Computed values

[r2SCAN+rVV10] amorphous-phase Y2O3, one Ar atom, at one cell's lowest site, centred 1.84 Å from the nearest atom of the undisturbed glass, closest contact Ar to O 2.61 Å, at rest (remark: a learned potential made the glass; bonds of the glass change): argon partial charge from Bader analysis = -0.06 e, maximum atomic displacement of the glass = 1.26 Å, E_strain (glass) = 0.46 eV, locked-in strain energy following removal of the guest species = 0.05 eV
[r2SCAN] Ti2AlC (space group P63/mmc), Ar trapped at a vacancy of Al, Ar next to 6 Ti and 6 Al: net Bader charge of argon = -0.27 e, Ar Bader volume = 19.3 Å^3